Simulation summary

[r²SCAN] HfGe in Pnma: bulk modulus B_0 = 137 GPa